Simulation summary

Within PET-MAD-S 1.6 (machine-learned potential), InGaB₃Sb₅ (Cm, no. 8) is found to have a Voigt–Reuss–Hill shear modulus of 47.32 GPa, a VRH Young's modulus of 116.2 GPa, a highest zone-center phonon frequency of the computed cell of 566.8 1/cm, a Poisson's ratio (Hill) of 0.228, a Vickers hardness HV from an empirical formula of 7.145 GPa and a polycrystalline longitudinal elastic wave velocity vl of 4.710 km/s.